| Compound | Symmetry | Case | Functional | Remark | Result |
|---|---|---|---|---|---|
| zinc blende Si$_{0.5}$Ge$_{0.5}$ | F-43m | Ru dopant on a Si site (RuSi), ordered alloy phase, net charge 0 | r²SCAN | such values missed their lab check; metastable, as the same atoms form a lower defect; one k-point can split like atoms by about 0.3 eV | mean initial-state Ge 2p binding energy shift of 4 atoms at 2.4 Å from the defect centre, relative to the pristine crystal -0.26 eV |
| quartz-type GeO$_2$ | - | Y–F complex (YGe–FO), charge state 0 | r²SCAN | such values missed their lab check | germanium 2p initial-state core-level shift (CLS) in binding energy with respect to the pristine crystal, for the one atom with the lower value among 2 inequivalent types 4.0 Å from the center of the defect -0.59 eV; initial-state Ge 2p core-level shift (CLS, binding-energy scale) from pristine bulk for one atom in the shell 4.0 Å from the defect center, higher in value of the shell's 2 site classes 0.27 eV; initial-state Ge 2p core-level binding energy shift relative to the pristine crystal for an atom 4.2 Å from the defect center -0.53 eV; initial-state O 1s core-level binding energy shift relative to the pristine crystal for an atom 4.3 Å from the defect center 0.19 eV |